Simulation summary

Q: What does DD-PBE0 + transition-state theory with r2SCAN prefactors give for interstitial H in amorphous InGaZnO4 (mean over sites) (remark: a learned potential made the glass; not checked against measurements)?
A: The common logarithm of the proton jump frequency in s⁻¹ from one O to another over the lowest barrier, charge state +1, at 100 °C is 4.7, the common logarithm of the proton jump frequency in s⁻¹ from one O to another over the lowest barrier, charge state +1, at 250 °C is 7.1 and the common logarithm of the proton jump frequency in s⁻¹ from one O to another over the lowest barrier, charge state +1, at 400 °C is 8.4.

Task: estimate the DFT-PBEsol result for the band of the bend of OH bonded to Si (2 modes per cell) at the reacting site after the step O-H* + SiMe3(NMe2) → O-SiMe3* + HNMe2 on 4H-SiC(0001) surface with each topmost Si atom terminated by one OH group (1.0 nm² per periodic cell) (remark: not checked against measurements; an idealized termination; the product may have lower forms; rough, from few k-points).
Answer: infrared intensity per cell, sum of the two in-plane polarizations 160 km/mol

Q: What does DFT (r2SCAN) give for an O atom (bonded to 3 Ga; 3.80 Å from the defect) at interstitial H (charge -1; as H on metal; nearest metals Ga at 1.5 Å, Ga at 2.0 Å, Ga at 3.2 Å, Zn at 3.3 Å and Ga at 3.6 Å) in amorphous Ga-Zn-O with Ga:Zn = 5:1 (remark: not checked against measurements; a learned potential made the glass; usually not the lowest form at this charge; includes a lasting rearrangement of the glass; without the cell's charged background, about 0.2 eV higher per unit of positive charge; with the core hole its sign may differ)?
A: The initial-state O 1s core-level binding energy shift relative to the O average in the defect-free film is 0.13 eV and the O 1s binding energy shift without final-state effects, relative to the same atom in the absence of the defect is 0.11 eV.

Task: estimate the hybrid DFT (HSE06) result for the F interstitial adjacent to Si-site Ge in α-quartz SiO₂ (charge 0, spin 1/2, about C1 symmetry, nucleus: Si with 4 O at 1.61 to 1.62 Å, 4.29 Å from the atom with the most spin) (remark: HSE06, which gave the structure, may spread the hole too far; the isotropic part lacks core polarization).
Answer: Fermi-contact hyperfine coupling a for silicon-29 0.91 MHz and anisotropic ²⁹Si hyperfine constant b (A∥ = a + 2b) -0.13 MHz